| crystal | symmetry | system | functional | remark | result |
|---|---|---|---|---|---|
| the aqueous cleavage of the Hf-N bond of Hf(NH2)3-NHHf(NH2)3 (a cluster model of a nitrogen-rich nitride of Hf) by H2O2 (keeping its O-O bond) | - | 3 further explicit waters, etchant at 1 mol/L, a path on which the metal first binds the new group | ωB97M-V/SMD//B3LYP-D4 | this method missed its lab check; includes the metal's uptake of water; the metal may hold too few waters; forms with a further bridge, which can be much lower, were left out | electronic energy of TS2 (H transfer) relative to the separated reactants -519.8 kJ mol⁻¹ |
| beta-Si3N4 | P63/m | C on N's site next to Mg on Si's site, charge 0, spin 1/2, on the N site with 3 Si at a mean 1.73 Å, about C1 symmetry, nucleus: Si with 4 N at 1.63 to 1.99 Å, 2.9 Å from the atom with the most spin | DD-PBE0 on HSE06 geometries | - | Voronoi atomic spin population ρ 0.020 electrons |
| fluorinated wurtzite ZnO(10-10) with 11.9 F/nm² | - | ligand transfer F* + BCl3 → Cl* + BFCl2, which hands Cl to a top Zn atom (originally bonded to 4 F and 1 O; already with 1 Cl in place of as many F), 1.34 nm^2 surface supercell | r2SCAN+rVV10 | not checked against measurements; the surface is metastable, as it has a lower form | E(most strongly bound state found) − E(separated reactants) -2.06 eV; ΔE (most strongly bound state found → separated products) 1.02 eV |
| h-boron nitride | P63/mmc | (C(N) + Vac(N)) complex, at the measured lattice, charge +1, spin 1/2, about Cs symmetry, nucleus: B with 2 N at 1.40 to 1.41 Å, 2.85 Å from the atom with the most spin | r2SCAN on HSE06 geometries | in a test radical the isotropic part was over 25% off the all-electron value | ¹¹B Fermi contact term A_iso -3.94 MHz; axial part b of the boron-11 hyperfine tensor (where A∥ = a + 2b) 0.57 MHz |